HSE06 predicts that an O vacancy with added F near the interface of amorphous HfO2 on amorphous InGaZnO4 (1.0 Å into the amorphous InGaZnO4 from interface 1) (remark: one site in one model; shallow levels aren't counted; includes a wider rearrangement of the stack) has a q for E_VBM ≤ E_F ≤ E_CBM in a-InGaZnO4 of 1 e.
r²SCAN+rVV10 gives Zr-substituted perovskite SrTiO3 (7 Zr on Ti sites per 8 formula units) (single SQS cell, stress σ = 0, SG P-1, pseudocubic setting with a ≤ b ≤ c) (remark: this method missed its lab check; omits the quantum motion that keeps real SrTiO3 non-polar) an a-axis soft-mode frequency of 88 cm-1, a frequency of the b-polarised soft phonon of 86 cm-1, a soft-mode frequency along the c axis of 88 cm-1, a relative contribution of the soft mode to the lattice dielectric constant along a of 0.09, a soft-mode fraction of the ionic dielectric constant along b of 0.17 and a c-axis soft-mode contribution normalized to the c-axis ionic dielectric constant of 0.14.
transition-state theory on HSE06-D3(BJ)//r²SCAN+rVV10 predicts that the reaction Mo(MeCp)(CO)2(NO) → Mo(CO)2(NO)* + MeCp* (Mo(MeCp)(CO)2(NO) = dicarbonyl(methylcyclopentadienyl)(nitrosyl)molybdenum) on amorphous TiO2 with 4.1×10¹⁴ OH/cm² (surface cell area 1.46 nm², p = 10 Pa) (remark: r2SCAN+rVV10 missed its lab check on sticking probabilities; a lower path may exist; one patch of a glass that a learned potential made; the saddle may be that of another motion; with estimated vibrations) has a log10(k/s⁻¹) from the adsorbed state at 250 °C of -5.8.
rev-vdW-DF2 gives MoCp adsorbed on Mo/N-terminated β-Mo2N(001) a net QTAIM charge on the adsorbate of 0.25 e, a work function shift on adsorption at 1 adsorbate per 1.08 nm² of -0.25 eV and a largest harmonic frequency of the adsorbed species of 3165 cm-1.
scalar-relativistic r²SCAN predicts that a free pair of neutral nitrogen and cobalt atoms (lowest electronic state found, positive when Co carries the partial positive charge) has an electric dipole moment μ(r = 0.9 Å) of -1.47 D, an electric dipole moment μ(r = 1 Å) of -0.78 D, an electric dipole moment μ(r = 1.1 Å) of 0.04 D, an electric dipole moment μ(r = 1.2 Å) of 0.89 D, an electric dipole moment μ(r = 1.3 Å) of 1.69 D and an electric dipole moment μ(r = 1.4 Å) of 2.78 D.
r2SCAN predicts that an O atom (bonded to 3 Ga; 3.68 Å from the defect) at interstitial H (charge +1; as a hydroxyl; nearest metals In at 2.5 Å, In at 2.7 Å, In at 2.7 Å, Zn at 2.7 Å and Ga at 2.7 Å) in amorphous InGaZnO4 cooled from the melt at 3 K/ps (remark: not checked against measurements; a learned potential made the glass; without the cell's charged background, about 0.2 eV higher per unit of positive charge; with the core hole its sign may differ) has an initial-state chemical shift of the O 1s binding energy from its mean in the defect-free film of 0.92 eV and an initial-state ΔBE(O 1s) vs. the same atom without the defect of 0.10 eV.
LAK on r²SCAN geometries predicts that 3C-SiC (F-43m) with Sb on 3.7% of the Si sites (1.8×10²¹ cm⁻³) (periodic array of neutral dopants, at the undoped r2SCAN lattice, no spin-orbit coupling) (remark: not checked against measurements) has a VBM shift upon doping, with host-core alignment of -0.067 eV, an unfolded weight at the valence band edge E_v of 99 %, a Sb character of the VBM of 2.0 %, a conduction-band shift ΔE_c relative to the undoped crystal, aligned at the host cores of -0.152 eV, a band-unfolding weight of the CBM state of 99 % and a Sb character of the CBM of 9.5 %.
r²SCAN+SOC + Boltzmann transport with a constant mean free path predicts that shandite-type Ni3Sn2S2 [R-3m] (r2SCAN structure) (remark: not checked against measurements) has a three-axis average of the transverse orbital MR at a field-mean free path product of 100 T nm of 1.8 %, a three-axis average of the transverse orbital MR at a field-mean free path product of 1000 T nm of 48 %, an orbital magnetoresistance with field parallel to current (average of three axes, B times mean free path = 100 T nm) of 1.4 % and an orbital magnetoresistance with field parallel to current (average of three axes, B times mean free path = 1000 T nm) of 23 %.
RPBE//r²SCAN+rVV10 gives the etch step (*Ge)2(*GeH)GeH + HF(g) + H2O(g) → (*Ge)(*GeH)GeHF + *GeH + H2O(g) (HF breaking the Ge-Ge back bond, with H2O as the proton's relay) on dimerized Ge(100)-(2×1) with one terminal Ge-H bond per dimer atom (supercell cross-section 1.28 nm²) (remark: r2SCAN+rVV10 missed its lab check on barriers) an activation energy from the adsorbed state of 1.67 eV, a TS energy relative to isolated reactants of 1.66 eV and a transition-state energy relative to the adsorbed products of 1.02 eV.
r²SCAN on r²SCAN+rVV10 geometries predicts that a surface Cu atom (bonded to H and 9 Cu, and to Si of the adsorbate; 0.1 Å above the adsorbate-free surface's top heavy atom; one of 2 alike) beside intact adsorbed SiH3Me on clean Cu(111) surface (θ = 1.14 nm⁻²) has a ground-state partial charge on Cu from Bader analysis of -0.01 e and a Bader charge of Cu with the core hole (hole charge included) of 0.50 e.
HSE06 gives SrPt3Al2 [P6/mmm] (r2SCAN structure) a ballistic-limit conductance per cross-sectional area, current crossing the (0001) plane of 0.739 ×10¹⁵ S/m², a ballistic-limit conductance per cross-sectional area, current crossing the (10-10) plane of 0.247 ×10¹⁵ S/m², a ballistic-limit conductance per cross-sectional area, current crossing the (11-20) plane of 0.260 ×10¹⁵ S/m² and a ballistic-limit conductance per cross-sectional area, current crossing the (10-11) plane of 0.623 ×10¹⁵ S/m².
scalar-relativistic Hartree-Fock gives a free pair of neutral sodium and molybdenum atoms (state: lowest found, energy reference: free atoms) (remark: not checked against measurements) an interatomic potential at 0.2 Å of 8714.2 eV, an interatomic potential at 0.25 Å of 5396.1 eV, an interatomic potential at 0.3 Å of 3514.7 eV, an interatomic potential at 0.35 Å of 2406.7 eV, an interatomic potential at 0.4 Å of 1721.9 eV and an interatomic potential at 0.45 Å of 1268.9 eV.